Computed values

α-TiO, (001) in-plane biaxial strain of +1%; GFN1-xTB (tight binding) (remark: doubtful: it relaxed to a cell whose proportions differ from the given one's by over 8%); density of states N(E) averaged over approximately EF ± 0.2 eV 1.292 states/eV per atom; strain-induced change in total energy 1.522 meV per atom; mean in-plane stress σ∥ (positive = tensile) 1.901 GPa